{"formula": "CsYMnSe₃", "sg": "Cmcm, #63", "xc": "r2SCAN+rVV10", "density-of-states mass of conduction electrons [m₀]": 4.0, "effective density of states at the conduction band edge at 300 K [cm⁻³]": 2e+20, "CB1–CB2 separation within the CBM spin channel [eV]": 0.02, "valence-band hole effective mass [m₀]": 3.9, "valence-band density-of-states effective mass [m₀]": 6.7, "effective DOS N_v (T = 300 K) [cm⁻³]": 4.4e+20}
{"formula": "CoAlO₃", "sg": "R3̄, #148", "xc": "r2SCAN+U", "density-of-states mass of conduction electrons [m₀]": 7.8, "effective density of states at the conduction band edge at 300 K [cm⁻³]": 5.4e+20, "energy separation between the two lowest conduction bands [eV]": 0.12, "valence-band hole effective mass [m₀]": 4.8, "valence-band density-of-states effective mass [m₀]": 21, "effective DOS N_v (T = 300 K) [cm⁻³]": 2.5e+21}
{"formula": "Lu₃AgO₆", "sg": "P1̄, #2", "xc": "r2SCAN", "density-of-states mass of conduction electrons [m₀]": 1.9, "effective density of states at the conduction band edge at 300 K [cm⁻³]": 6.6e+19, "energy separation between the two lowest conduction bands [eV]": 4.48, "valence-band hole effective mass [m₀]": 1.8, "valence-band density-of-states effective mass [m₀]": 4.4, "effective DOS N_v (T = 300 K) [cm⁻³]": 2.3e+20}
{"formula": "Ca₂CuRuO₆", "sg": "P2₁/c, #14", "xc": "r2SCAN", "density-of-states mass of conduction electrons [m₀]": 2.4, "effective density of states at the conduction band edge at 300 K [cm⁻³]": 9.5e+19, "CB1–CB2 separation within the CBM spin channel [eV]": 0.00, "spin splitting between the conduction band edges [eV]": 0.64, "valence-band hole effective mass [m₀]": 2.2, "valence-band density-of-states effective mass [m₀]": 1.6}
{"formula": "C₁₈H₂₄N₆NiS₄", "sg": "C2, #5", "xc": "r2SCAN+rVV10", "density-of-states mass of conduction electrons [m₀]": 12, "effective density of states at the conduction band edge at 300 K [cm⁻³]": 9.8e+20, "energy separation between the two lowest conduction bands [eV]": 0.35, "valence-band density-of-states effective mass [m₀]": 14, "effective DOS N_v (T = 300 K) [cm⁻³]": 1.4e+21, "energy separation between the two highest valence bands [eV]": 0.25}
{"formula": "CaIr₂P₂", "sg": "P3₂21, #154", "xc": "r2SCAN", "density-of-states mass of conduction electrons [m₀]": 4.1, "effective density of states at the conduction band edge at 300 K [cm⁻³]": 2.1e+20, "energy separation between the two lowest conduction bands [eV]": 0.16, "valence-band hole effective mass [m₀]": 0.86, "valence-band density-of-states effective mass [m₀]": 2.8, "effective DOS N_v (T = 300 K) [cm⁻³]": 1.2e+20}
{"formula": "CsSCN", "sg": "Pnma", "xc": "r2SCAN+rVV10", "density-of-states mass of conduction electrons [m₀]": 2.9, "effective density of states at the conduction band edge at 300 K [cm⁻³]": 1.2e+20, "energy separation between the two lowest conduction bands [eV]": 0.00, "valence-band hole effective mass [m₀]": 4.8, "valence-band density-of-states effective mass [m₀]": 12, "effective DOS N_v (T = 300 K) [cm⁻³]": 1.1e+21}
{"formula": "Li₄Sc₃PuS₈", "sg": "R3̄m, #166", "xc": "r2SCAN", "density-of-states mass of conduction electrons [m₀]": 0.76, "effective density of states at the conduction band edge at 300 K [cm⁻³]": 1.7e+19, "CB1–CB2 separation within the CBM spin channel [eV]": 0.00, "spin splitting between the conduction band edges [eV]": 0.12, "valence-band hole effective mass [m₀]": 6.6, "valence-band density-of-states effective mass [m₀]": 3.1}
{"formula": "TbEr₂YN₄", "sg": "P2/m, #10", "xc": "r2SCAN", "density-of-states mass of conduction electrons [m₀]": 0.57, "effective density of states at the conduction band edge at 300 K [cm⁻³]": 1.1e+19, "energy separation between the two lowest conduction bands [eV]": 0.00, "valence-band hole effective mass [m₀]": 0.50, "valence-band density-of-states effective mass [m₀]": 1.1, "effective DOS N_v (T = 300 K) [cm⁻³]": 3.1e+19}
{"formula": "Ag₅Cr₂F₁₂", "sg": "C2/m, #12", "xc": "r2SCAN+U", "density-of-states mass of conduction electrons [m₀]": 6.4, "effective density of states at the conduction band edge at 300 K [cm⁻³]": 4.1e+20, "CB1–CB2 separation within the CBM spin channel [eV]": 1.50, "valence-band hole effective mass [m₀]": 9.1, "valence-band density-of-states effective mass [m₀]": 7.8, "effective DOS N_v (T = 300 K) [cm⁻³]": 5.5e+20}
{"formula": "C12H16N2O12", "sg": "P-1", "xc": "r2SCAN+rVV10", "density-of-states mass of conduction electrons [m₀]": 7.3, "effective density of states at the conduction band edge at 300 K [cm⁻³]": 5e+20, "energy separation between the two lowest conduction bands [eV]": 1.05, "valence-band hole effective mass [m₀]": 45, "valence-band density-of-states effective mass [m₀]": 21, "effective DOS N_v (T = 300 K) [cm⁻³]": 2.5e+21}
{"formula": "AgScHfS₄", "sg": "Imma, #74", "xc": "r2SCAN", "density-of-states mass of conduction electrons [m₀]": 0.41, "effective density of states at the conduction band edge at 300 K [cm⁻³]": 6.6e+18, "energy separation between the two lowest conduction bands [eV]": 0.10, "valence-band hole effective mass [m₀]": 0.59, "valence-band density-of-states effective mass [m₀]": 0.75, "effective DOS N_v (T = 300 K) [cm⁻³]": 1.6e+19}